DFT results

Compound	Space group	System	Theory	Remark	Specific surface energy [J/m²]
monoclinic K$_2$MnCr$_2$S$_6$(13$\bar{2}$) surface	Cm	-	r²SCAN	may be polar	0.44
monoclinic Ag$_2$ZnSiO$_4$(100) surface	Pc	-	r²SCAN	may be polar	0.83
trigonal Ra$_5$Nb$_4$O$_{15}$(0001) surface	P$\bar{3}$m1	-	r²SCAN	-	0.55
hexagonal cadmium selenide(11$\bar{2}$0) surface	P6$_3$mc	-	r²SCAN	-	0.36
tetragonal Cu$_2$ZnGeTe$_4$(123) surface	I$\bar{4}$	-	r2SCAN+rVV10	-	0.57
cubic spinel cadmium indate(311) surface	-	-	r²SCAN	may be polar	1.35
cubic KCo$_4$Sb$_{12}$(110) surface	Im$\bar{3}$	-	r²SCAN	-	0.78
monoclinic CaLaMgTaO$_6$(010) surface	P2$_1$	-	r²SCAN	-	1.46
tetragonal indium monoselenide(211) surface	I4/mmm	-	r2SCAN+rVV10	-	0.39
hexagonal BaErAl$_3$SiO$_3$N$_4$(0001) surface	P6$_3$mc	-	r²SCAN	may be polar	2.34
hexagonal MoCo$_3$(10$\bar{1}$3) surface	P$\bar{6}$m2	-	r²SCAN	-	2.30
Zn5Se4S	P3m1	(10-10) surface	r2SCAN+rVV10	-	0.52
rhombohedral Ni$_2$Bi$_3$(0001) surface	R$\bar{3}$c	without spin polarization	r2SCAN+rVV10	-	0.41
Hf2CuSi2	P4/mbm	(110) surface	r²SCAN	-	1.88
cadmium metagermanate ilmenite(11$\bar{2}$3) surface	-	-	r²SCAN	-	0.94
La3Mg7Tl4	Immm	(012) surface	r²SCAN	-	0.78